{"compound": "Pd4Li2GeSi", "space_group": "P4/mmm, tetragonal", "method": "r²SCAN+rVV10", "magnetic moment [μB per atom]": 0.0}
{"compound": "HfAl4Sc3La8O24", "space_group": "P4/m, tetragonal", "method": "r2SCAN", "magnetic moment [μB per atom]": 0.0}
{"compound": "CoMg4LiF12", "space_group": "P21, monoclinic", "method": "r2SCAN", "magnetic moment [μB per atom]": 0.0}
{"compound": "ThP2", "space_group": "Pnma, orthorhombic", "method": "r2SCAN", "magnetic moment [μB per atom]": 0.0}
{"compound": "AlMgB6", "space_group": "Cmce, orthorhombic", "method": "r2SCAN", "magnetic moment [μB per atom]": 0.0}
{"compound": "MoScO4", "space_group": "Pbcn, orthorhombic", "method": "r²SCAN+U", "magnetic moment [μB per atom]": 0.0}
{"compound": "Ag2Pt2Sr5Sb4Cl2", "space_group": "R-3m, rhombohedral", "method": "r²SCAN+rVV10", "magnetic moment [μB per atom]": 0.0}
{"compound": "AlCa3As3", "space_group": "Pnma, orthorhombic", "method": "r²SCAN+rVV10", "magnetic moment [μB per atom]": 0.0}
{"compound": "In3Pd", "space_group": "Cmcm, orthorhombic", "method": "revTPSS", "magnetic moment [μB per atom]": 0.0}
{"compound": "Zn2AuCu2", "space_group": "I4/mmm, tetragonal", "method": "r2SCAN", "magnetic moment [μB per atom]": 0.0}
{"compound": "PtIrNi2", "space_group": "P4/mmm, tetragonal", "method": "r2SCAN", "magnetic moment [μB per atom]": 0.0}
{"compound": "In3SbS6", "space_group": "P21/m", "method": "HSEsol", "magnetic moment [μB per atom]": 0.0}
{"compound": "SrBa3Li4P4", "space_group": "P-3m1, trigonal", "method": "HSE06", "magnetic moment [μB per atom]": 0.0}
{"compound": "Al2BeSiO6", "space_group": "Pmna, orthorhombic", "method": "r2SCAN", "magnetic moment [μB per atom]": 0.0}
{"compound": "Zn2Sn2SbAs3", "space_group": "C2", "method": "r²SCAN+rVV10", "magnetic moment [μB per atom]": 0.0}
{"compound": "SrBeF4", "space_group": "I41/amd", "method": "r2SCAN", "magnetic moment [μB per atom]": 0.0}